[HSE06 + spin-orbit coupling] Ca2Bi2Se5 (space group P-3m1), holes: maximum PF/τ at 900 K = 9.9 ×10¹⁰ W/(m K² s)
[r²SCAN] PdAu2Al6 (space group Immm), 197Au Mössbauer spectrum: Au quadrupole splitting = 0.12 mm/s, zz component of the Au electric-field-gradient tensor in its principal axis system = 1.10 ×10²¹ V/m², η_Q(Au) = 0.23
[r²SCAN] Rh5Ir (space group Amm2), 193Ir Mössbauer spectrum: Ir quadrupole splitting = -0.56 mm/s, zz component of the Ir electric-field-gradient tensor in its principal axis system = -3.39 ×10²¹ V/m², η_Q(Ir) = 0.68
[r²SCAN] CoIrGe₄ (space group P4/mmm): zz component of the Ir electric-field-gradient tensor in its principal axis system = -5.29 ×10²¹ V/m², η_Q(Ir) = 0.00
[r2SCAN with HSE06 band edges] BaMgF₄ (barium magnesium tetrafluoride) (space group Cmc2₁), iron substituting for magnesium (Fe_Mg): (-1/-3) transition level below the conduction band = 0.68 eV
[r²SCAN] BaAuSnGe2 (space group I4mm), 197Au Mössbauer spectrum: Au quadrupole splitting = -0.05 mm/s
[r2SCAN+rVV10 shifted to the HSE06 gap] AsI₃F₆ (space group P1̄): threshold energy for direct absorption of 10 per micrometer = 3.16 eV
[r²SCAN] Ag₂PdIrF₈ (space group P1̄): computed electronic band gap E_g with SOC included = 0.43 eV
[r²SCAN] SrYAg (space group I4mm): ρλ product along the least favorable axis = 41.3 ×10⁻¹⁶ Ω m²
[r2SCAN + spin-orbit coupling] Ir₄Si₅ (space group P2₁/m), p-type carriers (remark: The undoped crystal's own electrons and holes change the coefficient by 10 μV/K or more up to 10²¹ per cm³ at 300 K, up to 10²¹ at 600 K and up to 10²¹ at 900 K, and the second set's often at heavier doping and lower temperature too. Those values, of which some even have their sign reversed, hang on the overlap, and on giving electrons and holes the same relaxation time. HSE06 gives these bands no gap): thermopower S with 1e+18 carriers/cm³ at 600 K = -2 uV/K, thermopower S with 1e+19 carriers/cm³ at 600 K = -2 uV/K, thermopower S with 1e+21 carriers/cm³ at 600 K = -4 uV/K
[DD-RSH-CAM] BiSb₃O₉ (space group P2₁/m), tungsten substituting for antimony (W_Sb), site 2a at 0 0 0: (+1/0) donor level below the conduction band = 0.80 eV, (0/-1) acceptor level above the valence band = 4.54 eV, (0/-1) acceptor level below the conduction band = 0.22 eV
[r²SCAN] Nb₃Fe (space group Pm3̄n): Curie–Weiss temperature = -57 K
[r2SCAN+rVV10] KHgICl2 (space group P21/m): magnitude of e²qQ/h at the Hg site = 291 MHz, highest Hg NQR frequency = 158 MHz
[r²SCAN] HfZrAgAu (space group P4mm): zz component of the Au electric-field-gradient tensor in its principal axis system = -19.0 ×10²¹ V/m², η_Q(Au) = 0.00
[GW (G₀W₀@r2SCAN)] CuMgInTe₃ (space group Cm): computed E_g^dir = 1.54 eV, computed electronic band gap E_g with SOC included = 1.42 eV, computed E_g^dir (with SOC) = 1.42 eV
[r²SCAN] HfFeGe (space group I4/mmm): Curie–Weiss temperature = 1540 K